With HSE06, we obtain for an Au$_\text{Pb}$ center (site 1 of 2) in Pb$_4$MgS$_5$ in C2/m (1 out of 12) a computed maximum bandgap in the neighbourhood of the Fermi energy of 1.082 eV and a computed occupied-unoccupied gap of 0.000 eV.